compound & space group & system & theory & remark & theoretical widest gap in the density of states around E$_{F}$ [eV] & theoretical energy separation between the highest filled and lowest empty states [eV] \\
\hline
SrFeO2Cl & C2/m & neutral Fe vacancy, 30-atom cell & DFT (r2SCAN) & not the ground state & 0.421 & 0.421 \\